DFT results

Task: estimate the DFT (PBEsol) result for MgTa4N3 (space group R-3m, no. 166) (partner: GaN(10-10)).
Answer: PBEsol work of adhesion Wad with GaN(10−10) 1.99 J m⁻² and wetting ratio with the (10−10) surface of GaN calculated using the PBEsol functional 0.51